Computed values

According to DFT (LDA), WOCl4 (space group I4) (+1% (001) biaxial strain) has a calculated smallest direct gap of 1.930 eV.